Simulation summary

RbSiH2 (C2) by DFT-PBEsol (remark: without LO-TO splitting) => highest zone-center phonon 1877 cm⁻¹
Mo3Pt (No. 223), on the lattice of Nb3Pt by DFT-r2SCAN (remark: doubtful: the average over energy may be far from the value at the Fermi level itself, and can even change the other way) => density of states within about 0.2 eV of the Fermi level 1.206 states/eV per atom
Na2LiAs (P63/mmc) by DFT-PBEsol => electron effective mass 0.09 electron masses
MnIn (No. 191), +2% uniaxial strain along [11-20] by DFT-PBEsol => volume 19.0 Å³ per atom
AgGaC4N4 (No. 215) by DFT-PBEsol (remark: without LO-TO splitting) => highest zone-center phonon 2239 cm⁻¹
Zr5TaSi4 (No. 83) by HISS => volume 18.0 Å³ per atom
tellurantimony (antimony telluride), +3.6% shear strain between [1-100] and [11-20] by DFT (LDA) => energy relative to the unstrained cell 3.853 meV/atom, shear stress 1.110 GPa
Al7P2As5 (No. 160) by DFT-r2SCAN => electron effective mass 0.32 electron masses
InAlSb2 (R3m), +1.6% uniaxial strain along [11-20] by PET-OMAD-S (machine-learned potential) => lowest optical phonon at the zone centre (negative if imaginary) 30.09 cm⁻¹
MgHf2Pt2 (Immm) by DFT-r2SCAN => density of states within about 0.2 eV of the Fermi level 0.584 states/eV per atom, Drude plasma energy (mean over directions) 4.355 eV, resistivity times mean free path, ρλ (mean over directions) 15.03 10⁻¹⁶ Ω m²
NaKAuAs (Ama2) by DFT-PBEsol => transverse speed of sound in a polycrystal 1.181 km/s, elastic Debye temperature 134.1 K
Y2ScRh3 (No. 123) by DFT-r2SCAN => phonon-limited resistivity at 300 K 5.2 μΩ cm
Ti2HfRh3 (P4/mmm) by DFT-HSE06 (remark: without LO-TO splitting) => highest zone-center phonon 276 cm⁻¹
Cs2AuCl (No. 225) by rSCAN => theoretical band gap 3.53 eV
Ca2Cu4SeS3 (Cm) by DFT-r2SCAN => volume 17.7 Å³ per atom
SnGe (R-3m), -2% biaxial strain in the (0001) plane by DFT (LDA) => theoretical band gap 0.00 eV